DFT results

crystal, symmetry, system, theory, remark, result
hydrogen interstitial (H_i) in amorphous Sn-Zn oxide with Sn:Zn = 1:2, -, "charge -1, as a hydroxyl whose O is bonded to Zn at 1.92 Å, Zn at 2.06 Å, Zn at 2.08 Å, with the next O 1.47 Å from H", r²SCAN, a learned potential made the glass; this method's wavenumbers just missed their lab check, harmonic O-H stretch wavenumber 2837 cm-1; O-H bond length 1.007 Å; Bader charge of H 0.65 e
monoclinic ZrO2, P21/c, "N on O's site next to Sc on Zr's site, charge -1, spin 1/2, on the O site with 4 Zr at a mean 2.21 Å, about C1 symmetry, nucleus: O with 3 Zr at 2.13 to 2.25 Å and 1 Sc at 2.20 Å, 2.75 Å from the atom with the most spin", PBEsol on HSE06 geometries, this charge is never the stable one, isotropic ¹⁷O hyperfine coupling a -7.88 MHz; axial ¹⁷O hyperfine coupling b (A∥ = a + 2b) -6.42 MHz; quadrupole coupling eQVzz/h of ¹⁷O -0.76 MHz; net spin on the atom (in its Voronoi cell) 0.039 electrons